Calculations on Tl3InS4 (I422) with PET-OMat-S (machine-learned potential) (remark: doubtful: the cell and its end members may not have kept one structure) yield an energy of mixing from TlS and InS in the I4/mcm structure of 98.33 meV/atom.